Simulation summary

CoCl2* + SiCl3* -> CoCl* + SiCl4* on Si-terminated CoSi2 (111) | optB88-vdW//rev-vdW-DF2 (remark: this method puts whole depositions too far uphill) | reaction energy (each species adsorbed separately) 0.69 eV
Mo(CH3)Cl3···Al(CH3)2Cl product complex formed by gas-phase ligand exchange between MoCl4 and Al(CH3)3, triplet multiplicity | PBE0-D3(BJ)//ωB97X-D3(BJ) (remark: not checked against measurements) | enthalpy at 298 K relative to the separated reactants -147.6 kJ/mol